Calculated properties

Task: estimate the r2SCAN+rVV10 result for neutral antisite Mn on the Ge sublattice in inverse Heusler CoMn₂Ge (32-atom cell, from the pure elements) (remark: doubtful: it includes the strain energy of another functional's geometry).
Answer: E_f 0.65 eV

Q: What does r2SCAN+SOC give for a neutral C vacancy (site 1 of 2) in NbC [P63/mmc] (48-atom cell, Nb-rich)?
A: The E_f is -0.66 eV.

Q: What does GGA-PBEsol give for the neutral O self-interstitial in RbCsHOCl [Cm, No. 8] (30-atom cell, from the pure elements)?
A: The E_f is 0.40 eV.

Task: estimate the LDA result for a neutral Sb-on-Ga antisite (site 2 of 2) in GaAlSb2 [P-4m2] (48-atom cell, from the pure elements) (remark: doubtful: it includes the strain energy of another functional's geometry).
Answer: E_f 1.62 eV

Task: estimate the HSE result for the neutral Li self-interstitial in GaTl₂LiF₆ [P3̄m1, No. 164] (30-atom cell, from the pure elements) (remark: doubtful: it includes the strain energy of another functional's geometry).
Answer: E_f 0.69 eV

Q: What does MACE-MPA-0 (machine-learned potential) give for a neutral Mg-on-Ag antisite in CsMgAgS2 [Cmme] (30-atom cell, from the pure elements)?
A: The E_f is -0.08 eV.

Q: What does GGA-PBEsol give for a neutral vacancy on the Ge sublattice in GeSi₂ [I4₁/amd, No. 141] (30-atom cell, Ge-rich)?
A: The E_f is 3.41 eV.

Task: estimate the GGA-PBEsol result for neutral antisite Pd on the Rh sublattice in PdRh₂Y₅ [Fmmm, No. 69] (32-atom cell, from the pure elements) (remark: doubtful: it relaxed to a cell whose proportions differ from the given one's by over 8%).
Answer: E_f 0.04 eV